{"formula": "Ba2TiPbO6", "sg": "#123", "xc": "PW91", "remark": "doubtful: it includes the strain energy of another functional's geometry", "formation energy [eV per atom]": -2.47}
{"formula": "hexagonal GaN", "xc": "r²SCAN", "lowest optical phonon at the zone centre (negative if imaginary) [cm⁻¹]": 136.8}
{"formula": "Ga2AlAs2Sb", "sg": "P3m1", "xc": "GGA-PBEsol", "volume [Å³ per atom]": 24.7}
{"formula": "TiCuAl2", "sg": "Pmn21", "xc": "PET-OMat-S (machine-learned potential)", "bulk modulus [GPa]": 111}
{"formula": "Pb2ZnSeTe2", "sg": "#156", "xc": "PET-OMat-S (machine-learned potential)", "remark": "without LO-TO splitting", "highest zone-center phonon [cm⁻¹]": 144}
{"formula": "InVP2Cl2", "sg": "#6", "case": "+1% (100) biaxial strain", "xc": "LDA", "magnetic moment [μB per atom]": 0.33}
{"formula": "K3Cl2Br", "sg": "#164", "case": "-2% (0001) biaxial strain", "xc": "GGA-PBE", "electron effective mass [electron masses]": 0.39}
{"formula": "Cd2Zn3S4Se", "sg": "#160", "xc": "GGA-PBEsol", "volume [Å³ per atom]": 22.0}
{"formula": "Sr2SbH", "sg": "#123", "xc": "SevenNet-l3i5 (machine-learned potential)", "bulk modulus [GPa]": 30}
{"formula": "Cd3Ga8", "sg": "#71", "xc": "r²SCAN", "density of states within about 0.4 eV of the Fermi level [states/eV per atom]": 0.338}
{"formula": "β-tin Ge", "sg": "#141", "xc": "GGA-PBE", "remark": "doubtful: it includes the strain energy of another functional's geometry", "energy relative to the diamond structure [meV/atom]": 216.4}
{"formula": "CSi3", "sg": "P3m1", "xc": "PET-MAD-S 1.6 (machine-learned potential)", "volume [Å³ per atom]": 14.6}
{"formula": "Ba2SrSO6", "sg": "Fm-3m", "xc": "GGA-PBEsol", "bulk modulus [GPa]": 126}
{"formula": "TiNbGe2Si2", "sg": "#22", "xc": "TPSS", "density of states within about 0.2 eV of the Fermi level [states/eV per atom]": 0.282}
{"formula": "Hf3NbO8", "sg": "#121", "case": "uniaxial [001] strain of -1%", "xc": "GGA-PBEsol", "volume [Å³ per atom]": 10.7}
{"formula": "Li7TaO6", "sg": "#146", "case": "uniaxial [0001] strain of -1.5%", "xc": "r²SCAN", "computed smallest direct gap [eV]": 5.318}